Computed values

We ran DFT-PBEsol on BaLuAgS$_{2}$Te (space group Cmcm) (remark: doubtful) and found that its hole mass (harmonic mean over directions) is 0.399 m_e.

We ran DFT-PBEsol on ScZrNO$_{2}$ (space group I2$_{1}$2$_{1}$2$_{1}$) and found that its hole mass (harmonic mean over directions) is 0.991 m_e.

When In$_{2}$AlGaSe$_{4}$ (space group P1) (-1.6% equibiaxial strain in (010)) is calculated with DFT-r2SCAN, the hole mass (harmonic mean over directions) is 0.299 m_e.

When 4H-GeC (space group P63mc) is calculated with LMBJ, the hole mass (harmonic mean over directions) is 0.489 m_e.